Simulation summary

With rev-vdW-DF2, we obtain for the reaction Co(tmeda)* → Co(CH3N(CH2)CH2CH2N(CH3)CH3)* + H* on Si-terminated CoSi2(111) (tmeda: tetramethylethylenediamine) a transition-state C–H bond length for the bond being broken of 1.70 angstrom, an abs(ν_imag) at the TS, rigid slab of 567 cm-1, a q_ads(TS), net Bader charge of 0.08 e and a ZPE correction to Ea,fwd of -0.21 eV.

With B2GP-PLYP-D3(BJ)//ωB97X-D3(BJ), we obtain for the gas-phase dissociation InMe → In + CH3 (remark: not checked against measurements) a bond dissociation energy at 0 K of 2.17 eV.

Calculations on the elementary step cyclo-C5* → CCCCC* on the Ru(10-15) surface (ring-C5: a ring of bare carbon atoms) with harmonic transition-state theory on RPBE//rev-vdW-DF2 yield a log10 of the forward rate constant in s⁻¹ at 200 °C of 11.6, a log10 of the forward rate constant in s⁻¹ at 300 °C of 12.0, a log10 of the forward rate constant in s⁻¹ at 400 °C of 12.2 and a lg(k_rev/s⁻¹) at 300 °C of -4.0.

With PBE0-D3(BJ)/SMD//B3LYP-D4, we obtain for the aqueous reaction with reactants Si(OH)(NH₂)₃ and H₂O and products NH₃ and Si(OH)₂(NH₂)₂ (purely implicit solvation in pure water, undissociated molecules at 1 M) (remark: checked against only a few measurements) a reaction free energy at 25 °C of -48.2 kJ/mol.

With B2GP-PLYP-D3(BJ)//ωB97X-D3(BJ), we obtain for the gas-phase ion-pair formation e⁻ + HfCl3(OSiMe3) → HfCl3⁻ + OSiMe3⁺ (rearranged) + e⁻ (remark: not checked against measurements) a minimum energy thermochemically required for the reaction at 0 K of 10.93 eV.

With HSE06 (relaxed in HSE06), we obtain for an O vacancy in amorphous In-Ga-Zn oxide (In:Ga:Zn = 2:3:1) (174-atom sample no. 2) (remark: a learned potential made the glass; not checked against measurements; the RPA puts such levels lower in energy) a defect level +2/0 below EC (positive = below the CBM), with each charge state at its minimum-energy site of -0.21 eV.

With ωB97M-V//ωB97X-D3(BJ), we obtain for the gas-phase formation of NbH(CH₃)₃Cl and SiH₃SiH₂Cl from Nb(CH₃)₃Cl₂ and Si₂H₆ via ligand exchange an Eckart tunnelling factor κ at 100 °C for the highest TS of 1, an Eckart tunnelling factor κ at 200 °C for the highest TS of 1, an Eckart tunnelling factor κ at 300 °C for the highest TS of 1 and an Eckart tunnelling factor κ at 400 °C for the highest TS of 1.

With r2SCAN-D4//ωB97X-D3(BJ), we obtain for gaseous HfHF2⁻ (singlet, anion of: difluorohydridohafnium) a singlet-to-triplet electronic energy change of 0.35 eV.

Calculations on the reaction O-H* + RuCp2 → O-Ru(C5H5)* + CpH (RuCp2 = bis(cyclopentadienyl)ruthenium) on amorphous TiO₂ surface with an OH density of 4.1 nm⁻² (1.46 nm² supercell) with r2SCAN+rVV10 (remark: not checked against measurements; one patch of a glass that a learned potential made) yield an adsorbed-product state energy with respect to the isolated reactants of 0.45 eV, an energy of the separated products relative to the separated reactants of 0.92 eV and a byproduct desorption energy, E_des of 0.48 eV.

With r2SCAN+rVV10, we obtain for HfCl4 adsorbed on TiN(111), with a full layer of O in the places of the next N, and H on one O in three (0.93 nm² cell) (remark: includes a surface proton's move) a minimum Hf(molecule)–O(surface) distance of 2.01 angstrom, a minimum Cl(molecule)–H(surface) distance of 1.93 angstrom, a maximum relative elongation of the molecule's Hf–Cl bonds on adsorption of 6 % and a net Bader charge on the adsorbed molecule of -0.05 e.

With scalar-relativistic r2SCAN, we obtain for an isolated pair of neutral Li and Fe atoms (lowest electronic state found, positive if the Fe end is positive) a dipole moment at R = 1.3 Å of -1.81 D, a dipole moment at R = 1.4 Å of -2.05 D, a dipole moment at R = 1.5 Å of -2.26 D, a dipole moment at R = 1.6 Å of -2.40 D, a dipole moment at R = 1.8 Å of -2.58 D and a dipole moment at R = 2 Å of -2.79 D.

Calculations on the band of the antisymmetric Si-O stretch of O bonded to two Si (the higher in wavenumber of 2 such; one mode per cell) at the reacting site after the step O-H* + O-SiMe2(NMe2)* → (O)2SiMe2* + HNMe2 (earlier: SiMe2(NMe2)2 binds at O-H and loses NMe2 as HNMe2) on amorphous SiO2 with 4.1 OH per nm² (1.5 nm² cell) with r2SCAN+rVV10 (remark: not checked against measurements; one small patch, and a learned potential made the glass; the product may have lower forms) yield a per-cell infrared absorption intensity for light polarized normal to the surface of 340 km/mol.

Calculations on Au replacing Si in β-N₄Si₃ with DFT-HSE06 yield a most positive stable charge state of 1 e and a lowest thermodynamically stable charge state of -3 e.

With scalar-relativistic MP2, we obtain for the isolated neutral Li–Ge diatomic system (lowest state identified, atoms colliding head-on, vs. initial relative kinetic energy) (remark: not checked against measurements) a classical turning point at 1 eV of 1.646 angstrom, a classical turning point at 3 eV of 1.502 angstrom, a classical turning point at 10 eV of 1.204 angstrom, a classical turning point at 30 eV of 0.911 angstrom, a classical turning point at 100 eV of 0.654 angstrom and a classical turning point at 300 eV of 0.4502 angstrom.

Calculations on the fcc Ir(111) / 12.1 H atoms per nm² / fcc Ir(111) junction (listed from the bottom up, close-packed rows parallel, the two leads aligned) with DFT-r2SCAN (remark: an idealized interface) yield an average Bader charge of H atoms in the interlayer of -0.10 e and a shortest H–Ir interatomic distance of 1.69 angstrom.

With r2SCAN + Boltzmann transport with electron-phonon scattering, we obtain for B₂NiW₂ in Immm (axes labelled in order of increasing length, a to c) (remark: this method missed its lab check) an electrical resistivity due to phonon scattering at 295 K, current along a of 23.2 μΩ-cm, an electrical resistivity due to phonon scattering at 295 K, current along b of 22.5 μΩ-cm, an electron-phonon resistivity at 295 K along [001] of 25.5 μΩ-cm, a phonon-limited ρ (295 K, from direction-averaged σ) of 23.7 μΩ-cm and a λ_mfp at 295 K, from ρλ/ρe-ph of 7.39 nm.

With transition-state theory on ωB97M-V//r2SCAN+rVV10, we obtain for the reaction N-H* + N-AlMeCl* → (N)2AlCl* + CH4 (later ligand exchange; following N-H* + AlMe2Cl → N-AlMeCl* + CH4; the grafted Al is bonded to one N and one NH2 of the surface) on AlN(10-10), with one NH2 on each top Al and one H on each top N (0.93 nm² cell) (remark: r2SCAN+rVV10 missed its lab check on barriers; may be largely strain) a lg(k/s⁻¹) at 100 °C of -10.7, a lg(k/s⁻¹) at 200 °C of -5.8, a lg(k/s⁻¹) at 300 °C of -2.5 and a lg(k/s⁻¹) at 400 °C of -0.2.

With r2SCAN-D4//ωB97X-D3(BJ), we obtain for the reaction C₂H₅F(g) + e⁻ → CH₂F⁻(g) + CH₃(g) (parent molecule: fluoroethane) (remark: not checked against measurements) a minimum energy thermochemically required for the reaction at 0 K of 3.58 eV.

Calculations on the gas-phase reaction InMe2(acac) → InMe(acac) + Me (acac: acetylacetonato) with ωB97M-V//PBE0-D3(BJ) (remark: not checked against measurements) yield a bond-breaking enthalpy at 298 K of 280.5 kJ/mol, a reaction Gibbs energy, ΔrG, at T = 298 K and p = 1 bar of 234 kJ/mol, a reaction Gibbs energy, ΔrG, at T = 500 K and p = 1 bar of 200 kJ/mol and a reaction Gibbs energy, ΔrG, at T = 700 K and p = 1 bar of 167 kJ/mol.

With RPBE on rescaled PBEsol geometries, we obtain for the step along [011] on the Al-terminated (100) surface of AlNi in Pm-3m (unreconstructed, one layer high, from the vicinal (3 -1 1) surface with terraces 6.1 Å wide, second lowest-energy edge termination in PBEsol at midway chemical potentials, whose least coordinated atom is Al with 6 neighbours, stoichiometric) (remark: the same calculation in r2SCAN+rVV10 missed its lab check) an E_step per period along the step of 368 meV and a step formation energy β per unit length of 89.2 meV/Å.

Calculations on the surface reaction Rh(CH₂CHCH₂)₃(ads) + O(ads) → Rh(CH₂CHCH₂)₂(ads) + CH₂CH(CH₂)O(ads) on Rh(211) with harmonic transition-state theory on r2SCAN+rVV10//rev-vdW-DF2 (remark: the same calculation in rev-vdW-DF2 missed its lab check on barriers; a much lower path may exist; only an estimate, as no saddle converged; the slab's lower magnetic state isn't used) yield a log10 of the forward rate constant in site⁻¹ s⁻¹ at 200 °C and unit coverages of -0.2, a log10 of the forward rate constant in site⁻¹ s⁻¹ at 300 °C and unit coverages of 2.2, a log10 of the forward rate constant in site⁻¹ s⁻¹ at 400 °C and unit coverages of 3.8 and a log10 of the reverse reaction rate per site in s⁻¹ at unit coverages and 300 °C of 3.9.

With r2SCAN on HSE06 geometries, we obtain for the complex formed by substitutional In and substitutional Zn in Si (charge state 0, total spin 1/2, point group approx. Cs) (remark: the cell is far too small for this state) a total spin-up minus spin-down population of the In atoms of 0.02 electrons, a total spin-up minus spin-down population of the Si atoms of 0.92 electrons and a total spin-up minus spin-down population of the Zn atoms of 0.06 electrons.

Calculations on an Zr adatom on suspended graphene containing a divacancy (DV) (adsorbed state, 70-atom supercell of the sheet) with r2SCAN+rVV10 yield a work function of the atom-bearing side of 3.65 eV.

Calculations on the solution-phase oxidation by HO₂⁻ of the In–P linkage in In(OH)₂(H₂O)–PH₂ (a cluster mimicking InP, with water as solvent) (multistep oxidation in 1 M etchant with 3 extra explicit solvent waters) with LC-ωPBE-D3(BJ)/SMD//B3LYP-D4 (remark: this method missed its lab check; the change with temperature is unreliable; B3LYP-D4 and ωB97M-V disagree, so the saddle may be misplaced; the metal has fewer neighbors than in many solids, so may react far more easily than its film; the metal may hold too few waters; ωB97M-V's barriers on metals are below measured ones) yield a per-bond log10 TST rate (rate in s⁻¹) for 1 M etchant at T = 80 °C of -6.3.

Calculations on tetragonal (P42/nmc) ZrO2 with Ge on 12.5% of the cation sites, with the dopants clustered on neighbouring sites (stress-free, Zr28Ge4O64 cell) with DFT (LDA) (remark: the same calculation in r2SCAN+rVV10 missed its lab check) yield a relative energy with respect to the ferroelectric Pca2_1 phase of -15.0 meV per formula unit.

With DD-PBE0, we obtain for an interstitial O2 molecule in amorphous In-Ga-Zn oxide (In:Ga:Zn = 3:1:1) (remark: a learned potential made the glass; not checked against measurements, and a related check on crystals missed) a standard deviation over sites beside voids of the effective correlation energy U of 0.33 eV.

With DFT-r2SCAN, we obtain for an O atom (bonded to 3 In and 1 Zn at 2.04 to 2.20 Å) in amorphous InGaZnO₄ with a low mass density of 4.75 g cm⁻³ (undefected host, quenched structure no. 5) (remark: such values missed their lab check; a learned potential made the glass) a C_Q (e²qQ/h) of ¹⁷O of -1.05 MHz and a η (EFG) of 0.07.

Calculations on S vacancy in freestanding monolayer 1T-SnS₂ with DFT-HSE06 (remark: such values missed their lab check) yield a (+2/+1) defect level above the top of the valence band of 1.06 eV, a (+2/+1) defect level below the bottom of the conduction band of 1.46 eV, a defect level ε(+2/+1) with respect to the vacuum level of -6.38 eV, a (+1/0) defect level above the top of the valence band of 1.33 eV, a (+1/0) defect level below the bottom of the conduction band of 1.19 eV and a defect level ε(+1/0) with respect to the vacuum level of -6.11 eV.

With DD-r2SCAN, we obtain for As replacing O in monoclinic Ga₂O₃ (O site surrounded by 3 Ga atoms averaging 1.91 Å away, m_tot(q = +2) = 1 μB, m_tot(q = +1) = 0 μB, q = +1 not in its ground-state configuration) (remark: one charge is never the lowest (negative U); the host also self-traps holes; such values missed their lab check) an emission bandwidth at 0 K for hole capture by a center of charge +1 of 0.51 eV.

Calculations on zinc blende AlN with La on 8.33% of the cation sites (stress-free, one quasi-random Al44La4N48 cell) with DFT (LDA) (remark: not checked against measurements) yield an a-axis lattice constant of 4.434 angstrom.

With RPBE, we obtain for interfacial Zn in the Ru(0001)/N-TiN(111) coincidence interface (N-terminated TiN) (1 solute per 1.01 nm², 16:13 surface unit cell match, twist angle 13.9°, TiN strain 0.3% and 0.3%) (remark: not checked against measurements; an idealized interface, with no sites tried inside the TiN) a segregation energy at the most stable site, relative to a substitutional site in bulk Ru (negative = favorable segregation) of -0.84 eV.

With rev-vdW-DF2, we obtain for SiH₃ on clean C54-TiSi₂(001) (adsorbed without dissociation, 0.64/nm²) (remark: not checked against measurements; the thin slab distorts; the surface is metastable, as it has a lower form) an adsorbate binding energy Eb (more negative = stronger binding) of -2.84 eV.